Calculated properties

Crystal	Space group	Theory	Result
orthorhombic Ca3PbTl2	Cmmm	r²SCAN	mean Bader basin volume (Ca) 15.7 Å³; mean Bader basin volume (Tl) 41.2 Å³; mean Bader basin volume (Pb) 45.2 Å³
Zr3SbSe8	R-3m	r2SCAN+rVV10	mean Bader basin volume (Zr) 13.4 Å³; mean Bader basin volume (Sb) 18.9 Å³; mean Bader basin volume (Se) 32.6 Å³